DFT results

According to RPBE, EuBiW₂O₉ in Pnma has a net magnetic moment of 0.5 μB/atom.
According to revTPSS, rock-salt ThC in Fm-3m has a volume of 19 Å³/atom.
According to AM05, C15 LaRh₂ in Fd3̄m has a net magnetic moment of 0.0 μB/atom.
At the r2SCAN+D3 level, chalcopyrite zinc tin diarsenide shows an isotropic shear modulus of 36.2 GPa, an isotropic Young's modulus of 91.5 GPa, an isotropic Poisson's ratio of 0.265, an elastic constant C11 of 96.0 GPa, an elastic constant C12 of 49.4 GPa and an elastic constant C13 of 48.9 GPa. As measured, ZnSnAs2 (I-42d) has a Young's modulus of 97.7 GPa.